Simulation summary

We ran optB86b-vdW on a bilayer of GaSe-type Ga2SeTe (Se-Ga-Ga-Te from the bottom) on ZrSe2 midway between AbC AbbA and AbC BccB stacking (sites labeled bottom to top, uppercase for anions and lowercase for cations, strained to the same lattice parameter) (remark: not checked against measurements; rough, as the gap is nearly or fully closed; sensitive to the choice of valence shells) and found that its energy relative to AbC AbbA stacking is 28.45 meV per unit cell and its interlayer separation measured between the facing planes of atoms is 3.220 angstrom.
We ran HSE06-D3(BJ) on r²SCAN+rVV10 geometries on a bilayer of GaSe-type GaInS2 (S-In-Ga-S from the bottom) on PtSe2 midway between AbC AbbA and AbC BccB stacking (sites labeled bottom to top, uppercase for anions and lowercase for cations, strained to the same lattice parameter) (remark: not checked against measurements; sensitive to the layer spacing, which this method didn't relax) and found that its energy relative to AbC AbbA stacking is 31.23 meV per unit cell.
When an AbC–BccB-stacked parallel van der Waals heterobilayer of GaSe-type AlSe on SnS2 (sites labeled bottom to top, uppercase for anions and lowercase for cations, strained to the same lattice parameter) is calculated with optB86b-vdW (remark: not checked against measurements; sensitive to the choice of valence shells), the energy relative to AbC AbbA stacking is 2.84 meV per unit cell and the interlayer separation measured between the facing planes of atoms is 3.124 angstrom.
We ran DFT (LDA) on a bilayer of GaSe-type Ga2SeTe (Te-Ga-Ga-Se from the bottom) on SnSe2 midway between AbC AbbA and AbC BccB stacking (sites labeled bottom to top, uppercase for anions and lowercase for cations, strained to the same lattice parameter) (remark: not checked against measurements; rough, as the gap is nearly or fully closed) and found that its energy relative to AbC AbbA stacking is 27.88 meV per unit cell, its interlayer separation measured between the facing planes of atoms is 3.191 angstrom and its electrostatic potential step Δφ across the slab (vacuum above minus below) is 163.1 mV.
We ran r²SCAN+rVV10 on a bilayer of GaSe-type GaInSe2 (Se-In-Ga-Se from the bottom) on ZrSe2 with its upper layer shifted 5/12 of the cell's long diagonal from AbC CaaC stacking (sites lettered from the bottom, anions in capitals, strained to a common lattice, AbC AbbA is at 1/3) (remark: not checked against measurements) and found that its energy relative to AbC AbbA stacking is 10.11 meV per unit cell, its interlayer separation measured between the facing planes of atoms is 3.193 angstrom and its electrostatic potential step Δφ across the slab (vacuum above minus below) is 335.1 mV.
We ran rev-vdW-DF2 on a bilayer of GaSe-type GaInSe2 (Se-Ga-In-Se from the bottom) on SnSe2 midway between AbC AbbA and AbC BccB stacking (sites labeled bottom to top, uppercase for anions and lowercase for cations, strained to the same lattice parameter) (remark: not checked against measurements; sensitive to the choice of valence shells) and found that its energy relative to AbC AbbA stacking is 24.66 meV per unit cell and its interlayer separation measured between the facing planes of atoms is 3.192 angstrom.